Simulation summary

r2SCAN+rVV10 run on orthorhombic Cs₃RbHfO₄ (Ima2) finished: average volume per atom = 28 Å³ per atom